DFT results

Q: What does r2SCAN meta-GGA give for Ta substituting for Sc in ScCu2Al [Fm-3m] (1 in 8)?
A: The lattice constant a is 6.146 Å, the mean distance from the doped site to its 8 nearest neighbours is 2.614 Å and the change in volume per atom is -0.855 %.